Simulation summary

rev-vdW-DF2 predicts that atomic F on the Si-terminated CoSi2(111) surface (the most weakly bound atom of an adsorbed layer of 4.0 F atoms/nm² (2 per cell), with the others left on the surface, most stable site) has a lowest of the three vibrational frequencies of F (host atoms fixed) of 67 1/cm, an intermediate frequency among the three frozen-host vibrational modes of the fluorine atom of 91 1/cm and a F vib. freq. (fixed host, max. of 3 modes) of 618 1/cm.
r²SCAN predicts that an additional F atom in a-TiSi (in one cell, at the most stable site, with nearby atoms Ti 2.07, Ti 2.12, Ti 2.13, Ti 2.16 Å away) (remark: a most stable site has a host atom moved to another place, and a lower one may have been missed; a learned potential made the glass) has a lowest of the three F vibrational frequencies with host atoms fixed of 283 1/cm, a partial-Hessian vibrational frequency (only the F atom displaced, middle of three modes) of 321 1/cm and an ω_max of the three F vibrational modes in the frozen-host approximation of 408 1/cm.
r²SCAN gives an additional F atom in a-WSi₂ (in one cell, at the highest saddle of the easiest endless path, with nearby atoms Si 1.69, Si 2.31, Si 2.60 Å away) (remark: a learned potential made the glass; no mode is imaginary here, as the unstable one also moves the host) a lowest of the three F vibrational frequencies with host atoms fixed of 114 1/cm, a partial-Hessian vibrational frequency (only the F atom displaced, middle of three modes) of 194 1/cm and an ω_max of the three F vibrational modes in the frozen-host approximation of 464 1/cm.
r²SCAN predicts that an extra F atom in amorphous MoN (in one cell, at the highest saddle of the easiest endless path, with nearby atoms Mo 2.11, Mo 2.17, Mo 2.23, N 2.25 Å away) (remark: a learned potential made the glass; no mode is imaginary here, as the unstable one also moves the host) has a lowest of the three F vibrational frequencies with host atoms fixed of 201 1/cm, a partial-Hessian vibrational frequency (only the F atom displaced, middle of three modes) of 292 1/cm and an ω_max of the three F vibrational modes in the frozen-host approximation of 525 1/cm.
rev-vdW-DF2 predicts that subsurface F interstitial in W(110) (the most weakly bound atom of an adsorbed layer of 5.3 F atoms/nm² (3 per cell), with the others left on the surface, most stable site 2.15 to 4.3 Å deep) has a lowest of the three vibrational frequencies of F (host atoms fixed) of 393 1/cm, an intermediate frequency among the three frozen-host vibrational modes of the fluorine atom of 543 1/cm and a F vib. freq. (fixed host, max. of 3 modes) of 555 1/cm.
r²SCAN gives an additional F atom in a-Ti₄₂Si₈N₅₀ (in one cell, at the most stable site, with nearby atoms Ti 2.03, Ti 2.10, Ti 2.36 Å away) (remark: a most stable site has a host atom moved to another place, and a lower one may have been missed; a learned potential made the glass) a lowest of the three F vibrational frequencies with host atoms fixed of 211 1/cm, a partial-Hessian vibrational frequency (only the F atom displaced, middle of three modes) of 307 1/cm and an ω_max of the three F vibrational modes in the frozen-host approximation of 366 1/cm.
r²SCAN gives an additional F atom in a-WN (in one cell, at the highest saddle of the easiest endless path, with nearby atoms W 1.99, W 2.13, W 2.14, N 2.26, N 2.27 Å away) (remark: a learned potential made the glass; no mode is imaginary here, as the unstable one also moves the host) a lowest of the three F vibrational frequencies with host atoms fixed of 136 1/cm, a partial-Hessian vibrational frequency (only the F atom displaced, middle of three modes) of 442 1/cm and an ω_max of the three F vibrational modes in the frozen-host approximation of 601 1/cm.
rev-vdW-DF2 predicts that subsurface fluorine occupying an interstitial position in Si-terminated NiSi₂(111) (2.0 F atoms/nm², most stable site up to 2.58 Å deep) has a lowest of the three vibrational frequencies of F (host atoms fixed) of 242 1/cm, an intermediate frequency among the three frozen-host vibrational modes of the fluorine atom of 262 1/cm and a F vib. freq. (fixed host, max. of 3 modes) of 385 1/cm.